r²SCAN on HSE06 geometries predicts that Si on the C site paired with Ti replacing Si (Si_C–Ti_Si) in 4H-SiC (space group P6_3mc) (4H polytype, charge -1, spin 1/2, on the quasi-cubic site of C and the quasi-cubic site of Si, about Cs symmetry, nucleus: Si with 4 C at 1.83 to 1.90 Å, 3.23 Å from the atom with the most spin, mean of 2 alike) (remark: a mean over unlike nuclei or directions; the isotropic part lacks core polarization) has an isotropic ²⁹Si hyperfine coupling a of -25.4 MHz and an axial ²⁹Si hyperfine coupling b (A∥ = a + 2b) of -1.09 MHz. r²SCAN on HSE06 geometries predicts that a substitutional In dopant paired with a substitutional S dopant (In_Si–S_Si) in Si (charge 0, spin 1/2, about C3v symmetry, nucleus: Si with 4 Si at 2.35 to 2.36 Å, 5.86 Å from the atom with the most spin, mean of 3 alike) (remark: probably depends on the cell's size; the isotropic part lacks core polarization) has an isotropic ²⁹Si hyperfine coupling a of -16.3 MHz and an axial ²⁹Si hyperfine coupling b (A∥ = a + 2b) of -0.31 MHz.